Task: estimate the DFT (r2SCAN) result for a (1 0 0)-oriented surface of SnZnCs₂Te₄ [No. 121] (thickness t = 9.0 Å).
Answer: E_vac − E_CBM 3.68 eV